r2SCAN+rVV10 gives tetragonal Se1 Si1 Zr1 (No. 129) a ΔEf of -1.2 eV per atom.
linear response in r2SCAN gives cubic TiAl₃ (spin-orbit: if heavy) a λ of 0.33.
r2SCAN+rVV10 gives orthorhombic O6 Te2 Th1 (No. 60) a B0 of 77 GPa.
DFT-HSE06 gives rhombohedral Cu1 Ge5 Ni4 Sc1 Ti4 (No. 160) a net magnetic moment μ of 0.0 Bohr magnetons per atom.
HSE06, with r2SCAN's spin-orbit correction gives SrHfO3 (Pnma) (wavelength: 193, thickness: 2000, diameter: 80, bias: 5, gap: HSE06, bands: semilocal) a theoretical absorber energy bandgap (Eg) in the photodiode of 5.75 eV.
r2SCAN0 gives cubic F6 Ho1 Lu1 (No. 225) (remark: without LO-TO splitting) a highest optical phonon frequency at Γ of 621 1/cm.
DFT-HSE06 gives tetragonal Co2 Sn1 Te1 Ti2 (No. 115) a theoretical smallest valence-to-conduction band separation at the same k-point of 1.32 eV.
DD-RSH-CAM with spin-orbit coupling gives trigonal Mg5 P4 Sr1 (No. 164) a theoretical band gap Eg of 2.1 eV.
DFT-r2SCAN predicts that trigonal C6 Hf1 Nb2 Ta9 (No. 157) has an electrical resistivity due to phonon scattering at 300 K in the direction of highest conductivity, calculated with r²SCAN of 24.46 micro-ohm cm, a ρ_max/ρ_min over crystal directions in r2SCAN of 1.42, a phonon-limited resistivity at 77 K from the Ziman formula (r2SCAN) of 3.58 micro-ohm cm, a temperature coefficient of the phonon-limited resistivity at 300 K in r2SCAN of 0.405 % per K, a Drude relaxation time at 300 K (r2SCAN) of 30.5 fs and a plasma energy ħω_p (r2SCAN) of 2.43 eV.
r2SCAN+rVV10 gives rhombohedral In1 S2 Sc1 (No. 166) an effective hole mass mh* along the direction of largest mass of 0.67 m0, an energy separation between the highest and second-highest valence bands at the VBM k-point of 1.52 eV, a smallest energy separation to the next band among states near the valence band maximum of 1.42 eV and an absolute VBM offset between spin channels of 0.00 eV.
DFT-PBEsol gives a trigonal Au3 S2 Tl1(0001) slab (No. 164) an IP of 4.7 eV.
r2SCAN+rVV10 gives monoclinic Bi5 K11 O12 (No. 8) a V/N of 21 Å^3/atom.
DFT-r2SCAN gives tetragonal Ca5 Cu8 La3 O16 (No. 123) a shear modulus of 63 GPa and a Young's modulus of 165 GPa.
r2SCAN+rVV10, from the optical spectrum gives In4BiTe2 (I41/amd) a plasma frequency ωp of the free electrons of 3.48 eV.
DFT-r2SCAN predicts that an orthorhombic Ga(110) slab (No. 58) has a surface energy σ of 0.6 J m-2. In the lab, Ga (Cmce) shows a mean surface energy of 0.77 J/m² (293 K).
r2SCAN+rVV10, from the optical spectrum predicts that Cu2ZnBeTe4 (I-42m) has a plasma frequency ωp of the free electrons of 3.74 eV.